Compound	System	Functional	Remark	Result
a-SiO2 with 4.1 OH/nm²	reaction O-SiH2(NEt2)* → O-SiH3* + EtN=CHMe (β-hydride elimination; following O-H* + SiH2(NEt2)2 → O-SiH2(NEt2)* + HNEt2; the grafted Si is bonded to one O of the surface), 1.45 nm² surface cell	ωB97M-V//r2SCAN+rVV10 with a CCSD(T) cluster correction	not checked against measurements; one patch of a glass that a learned potential made	reaction energy (to the separated products) 2.19 eV; reaction energy (to the adsorbed products, before desorption) 1.34 eV; desorption energy of the gaseous product 0.85 eV
amorphous InGaZnO4	O atom (bonded to 2 In and 1 Ga; 3.63 Å from the defect) at an O vacancy (charge +2; the missing O was bonded to 1 Ga and 2 Zn; nearest metals Zn at 2.6 Å, Zn at 2.8 Å, Zn at 2.9 Å, Ga at 2.9 Å and Ga at 3.5 Å)	r2SCAN	such values missed their lab check; a learned potential made the glass	quadrupole coupling C_Q of ¹⁷O 5.47 MHz; field-gradient asymmetry η 0.38